## CdGeCl₆, sheet
DFT (PBEsol) results
ionization potential (IP): 7.7 eV

## GaInAsSb(112̄0) surface in R3m, #160, 6.6 Å thick layer
DFT (PBE) results
ionization potential (IP): 4.8 eV